Simulation summary

* C$_{12}$H$_{9}$Cl$_{4}$NO$_{2}$ (#2): r²SCAN + SOC band gap E$_{g}$ including spin-orbit coupling (r2SCAN) 2.74 eV
* C$_{20}$H$_{30}$Cl$_{2}$O$_{2}$P$_{2}$Pt (#2): r²SCAN + SOC band gap E$_{g}$ including spin-orbit coupling (r2SCAN) 3.04 eV
* wurtzite-stannite Cu$_{2}$MgSiSe$_{4}$: r²SCAN + SOC band gap E$_{g}$ including spin-orbit coupling (r2SCAN) 1.33 eV
* RbNaB$_{2}$Cl$_{8}$ (#166): r²SCAN + SOC band gap E$_{g}$ including spin-orbit coupling (r2SCAN) 5.97 eV
* KPtAtO$_{6}$ (#149): r²SCAN + SOC band gap E$_{g}$ including spin-orbit coupling (r2SCAN) 1.09 eV
* KPaO$_{2}$Se (#99): r²SCAN + SOC band gap E$_{g}$ including spin-orbit coupling (r2SCAN) 1.55 eV
* Na$_{4}$CaU$_{3}$N$_{8}$ (#166): r²SCAN + SOC band gap E$_{g}$ including spin-orbit coupling (r2SCAN) 1.14 eV
* α-Na$_{3}$SbS$_{4}$: r²SCAN + SOC band gap E$_{g}$ including spin-orbit coupling (r2SCAN) 2.42 eV
* Cs$_{2}$BaCdI$_{6}$ (#225): r²SCAN + SOC band gap E$_{g}$ including spin-orbit coupling (r2SCAN) 2.77 eV
* K2NaRhCl6 (P-3m1): r²SCAN + SOC band gap E$_{g}$ including spin-orbit coupling (r2SCAN) 2.04 eV
* Al$_{2}$WO$_{6}$ (#162): r²SCAN + SOC band gap E$_{g}$ including spin-orbit coupling (r2SCAN) 2.72 eV
* BaWN$_{3}$ (#1): r²SCAN + SOC band gap E$_{g}$ including spin-orbit coupling (r2SCAN) 1.37 eV